{"compound": "ScZr2Co(1 1 0) surface", "space_group": "Pnma, no. 62", "system": "t_film = 7.6 Å", "method": "HSE06", "density of states within about 0.2 eV of the Fermi level [states/eV per atom]": 0.854}
{"compound": "Pd2Bi", "space_group": "P-62m", "system": "(10-10) surface, 13.3 Å film", "method": "r2SCAN", "density of states within about 0.2 eV of the Fermi level [states/eV per atom]": 0.457}
{"compound": "Au5Ag6Cu(0 0 1) surface", "space_group": "Immm, no. 71", "system": "t_film = 6.0 Å", "method": "rev-vdW-DF2", "remark": "doubtful", "density of states within about 0.2 eV of the Fermi level [states/eV per atom]": 0.352}
{"compound": "Hf8Sn(1 1 0) surface", "space_group": "I4/mmm, no. 139", "system": "t_film = 13.4 Å", "method": "HSE06", "density of states within about 0.2 eV of the Fermi level [states/eV per atom]": 1.159}
{"compound": "Mg4IrCu(1 0 1) surface", "space_group": "P4/mmm, no. 123", "system": "t_film = 9.1 Å", "method": "r2SCAN+SOC", "density of states within about 0.2 eV of the Fermi level [states/eV per atom]": 0.388}
{"compound": "Ta2WTiC4", "space_group": "I-4m2, no. 119", "method": "HSE06", "density of states within about 0.2 eV of the Fermi level [states/eV per atom]": 0.286}
{"compound": "ZrCr6Ge6(10-11) surface", "space_group": "P6/mmm, no. 191", "system": "t_film = 7.6 Å", "method": "PBEsol", "remark": "doubtful", "density of states within about 0.2 eV of the Fermi level [states/eV per atom]": 0.809, "spin polarisation near the Fermi level [%]": 0.80, "largest spin moment on one atom [μB]": 0.904}
{"compound": "Y2RuNi", "space_group": "Fm-3m", "system": "(110) surface, 9.5 Å film", "method": "optB86b-vdW", "remark": "doubtful", "density of states within about 0.2 eV of the Fermi level [states/eV per atom]": 0.793}